First-principles data

* Sc5Ti3N8 [R-3m]: rMS-RPBEl electronic density of states near the Fermi level (within about 0.4 eV) 0.249 states/eV per atom
* TaRu3Ni3Al5 [P4mm, No. 99], Ag(Ru) (next to 8 Al, 1 Ni and 5 Ru), site fraction 1/12: r2SCAN electronic density of states near the Fermi level (within about 0.4 eV) 0.480 states/eV per atom
* Ru3Rh [P-6m2, No. 187]: SCAN electronic density of states near the Fermi level (within about 0.4 eV) 0.839 states/eV per atom
* Zr2PtNi3Si4 [P-4m2], neutral Si-on-Pt antisite, 40-atom cell: PBEsol electronic density of states near the Fermi level (within about 0.4 eV) 0.409 states/eV per atom
* TiTaCu2Ge4 [P4mm, No. 99]: mBEEF electronic density of states near the Fermi level (within about 0.4 eV) 0.246 states/eV per atom
* Ba2Au4Sn3Sb [C222], Cs substituting for Ba, 1 in 6: rev-vdW-DF2 electronic density of states near the Fermi level (within about 0.4 eV) 0.460 states/eV per atom
* RuIrCu2Al8 [P422], Zn substituting for Cu (next to 8 Al and 2 Ru), 1 in 8: HSE06 electronic density of states near the Fermi level (within about 0.4 eV) 0.368 states/eV per atom
* Th3P4-type La3Te4, Se(Te), site fraction 1/16: r2SCAN electronic density of states near the Fermi level (within about 0.4 eV) 0.797 states/eV per atom
* CaIr2Ge2 [I4/mmm, No. 139], Pt(Ir), site fraction 1/10: r2SCAN electronic density of states near the Fermi level (within about 0.4 eV) 0.278 states/eV per atom
* SnGe7Te4 [Cm, No. 8]: HSE12s+SOC electronic density of states near the Fermi level (within about 0.4 eV) 0.117 states/eV per atom
* CaSb3 [C2/m]: r2SCAN electronic density of states near the Fermi level (within about 0.4 eV) 0.175 states/eV per atom
* L10 NiPt [P4/mmm], W substituting for Ni, 1 in 16: v2-sregTM electronic density of states near the Fermi level (within about 0.4 eV) 1.161 states/eV per atom, spin polarization near EF -45.74 %, total spin magnetic moment of the cell 15.66 μ_B, maximum site-projected spin moment 0.846 μ_B